The reaction NH2* + aniline → NHPh* + NH3 (surface group's replacement) on α-cristobalite SiO2(101) functionalized with 4.9 NH2 groups per square nanometer (1.63 nm² cell) was studied in r²SCAN+rVV10 (remark: not checked against measurements; the surface is metastable, as it has a lower form), where its activation energy from the adsorbed state equals 1.55 eV, its relative energy of the TS (separated reactants = 0) equals 0.79 eV, its back-reaction barrier from the surface-bound products equals 1.50 eV and its overall activation energy (maximum energy increase from any state to any later state, including desorption) equals 1.55 eV.